Computed values

r²SCAN predicts that the (1 1 0) facet of tetragonal KGaTe2 (potassium gallium telluride) (space group I-42d) has an ionization energy of 4.95 eV. r²SCAN+rVV10 predicts that the (010) surface of CuSi2P3 (space group Cc) has an ionization energy of 4.98 eV. r²SCAN+D4 gives the (0 0 1) facet of triclinic ordered GeSe0.25S0.75 (space group P-1) an ionization energy of 5.08 eV. r²SCAN gives the (0001) facet of trigonal KNaTeO3 (space group P-3) an ionization energy of 4.03 eV. r²SCAN predicts that the (0 1 0) facet of monoclinic scandium orthovanadate (space group P2/c) has an ionization energy of 7.94 eV. r²SCAN predicts that the (0 1 0) facet of monoclinic dialuminum triselenide (space group Cc) has an ionization energy of 5.90 eV. r²SCAN predicts that the (10-14) surface of Ba2NF (space group R-3m) has an ionization energy of 2.18 eV. r²SCAN gives the (1 1 0) facet of triclinic CaNbO4 (calcium niobium oxide) (space group P-1) an ionization energy of 6.17 eV.